Q: What does r²SCAN+U give for InFe2O4 (Cm)?
A: The largest spin moment within a sphere is 4.01 μB.